Computed values

According to optB88-vdW//rev-vdW-DF2, ring opening of adsorbed cyclo[C(CH3)(NCH3)N(CH3)Si] to SiC(CH3)(NCH3)2* on Ru(10-11) (remark: not checked against measurements; a pose with a barely broken bond is lower) has a reaction energy with each species adsorbed separately of 0.71 eV.